{"compound": "Li3CuV4O12", "space_group": "C2", "method": "DFT (r2SCAN)", "volumetric mass density [g/cm³]": 3.10, "energy above the convex hull of competing phases [meV/atom]": 5, "cohesive energy per atom [eV/atom]": 5.45}
{"compound": "Rb2AsS3", "space_group": "C2/m", "method": "DFT (r2SCAN)", "volumetric mass density [g/cm³]": 2.74, "energy above the convex hull of competing phases [meV/atom]": 35, "cohesive energy per atom [eV/atom]": 3.14}
{"compound": "AuCl", "space_group": "I41/amd", "method": "rev-vdW-DF2", "volumetric mass density [g/cm³]": 7.68, "energy above the convex hull of competing phases [meV/atom]": 10, "lab value": "density 7.8 g/cm³ (293 K, pycnometry)"}
{"compound": "cubic BaF2", "space_group": "Fm-3m", "method": "r2SCAN+rVV10", "volumetric mass density [g/cm³]": 4.97, "energy above the convex hull of competing phases [meV/atom]": -836, "cohesive energy per atom [eV/atom]": 5.56, "lab value": "density 4.88 g/cm³ (fluorite, single crystal, theoretical (X-ray) density), cohesive energy 366.7 kcal/mol, or 5.301 eV per atom"}
{"compound": "Ti2BC", "space_group": "Cmcm", "method": "DFT (r2SCAN)", "volumetric mass density [g/cm³]": 4.68, "energy above the convex hull of competing phases [meV/atom]": 34, "cohesive energy per atom [eV/atom]": 6.74, "DOS(EF) [per eV per atom]": 0.36}
{"compound": "K2LiMnH6", "space_group": "Fm-3m", "method": "DFT (r2SCAN)", "volumetric mass density [g/cm³]": 2.06, "cohesive energy per atom [eV/atom]": 2.25}
{"compound": "Mn17Fe12", "space_group": "I-43m", "method": "DFT (r2SCAN)", "volumetric mass density [g/cm³]": 6.99, "energy above the convex hull of competing phases [meV/atom]": 112, "cohesive energy per atom [eV/atom]": 3.71, "DOS(EF) [per eV per atom]": 0.57}
{"compound": "HfSn2F8", "space_group": "C2/m", "method": "r2SCAN+rVV10", "volumetric mass density [g/cm³]": 5.15, "energy above the convex hull of competing phases [meV/atom]": 45, "cohesive energy per atom [eV/atom]": 5.05}